Computed values

- Ge2 La1 Pd2 Sc1 (P-3m1), (01-12) face: r²SCAN surface energy 1.29 J/m²
- Pr2Pd2Ag (P4/mbm), (100) surface: r²SCAN surface energy 1.06 J/m²
- K2C2O4 (Pbam), (101) surface: r²SCAN+rVV10 surface energy 0.37 J/m²
- B6 Hf2 Y1 (P6/mmm), (0001) face: r²SCAN surface energy 2.84 J/m²
- K3SbTe3 (P213), (211) surface: r²SCAN+rVV10 (remark: perhaps lowered by a distortion) surface energy 0.33 J/m²
- Al1 Fe2 (P-3m1), (10-11) face: r²SCAN surface energy 2.19 J/m²
- Hf4GaC2 (Cmcm), (001) surface: r²SCAN surface energy 2.17 J/m²
- Al2 Ge1 N4 Zn1 (Pmn2_1), (100) face: r²SCAN surface energy 2.22 J/m²